First-principles data

| Formula | System | Functional | Remark | Shortest Co-Co bond distance [Å] | Longest Co–Co bond length [Å] | d(Co–Cl_ads) [Å] |
|---|---|---|---|---|---|---|
| bare Co(0001) | surface Co atom (bonded to 9 Co, and to Cl of the adsorbate; 0.1 Å above the adsorbate-free surface's top heavy atom; one of 5 alike) beside reacted SiCl4 (split into Cl2Si (on Co) and 2 × Cl (on Co)), coverage 1.19 per nm² | r²SCAN+rVV10 | other products may be lower | 2.42 | 2.50 | 2.33 |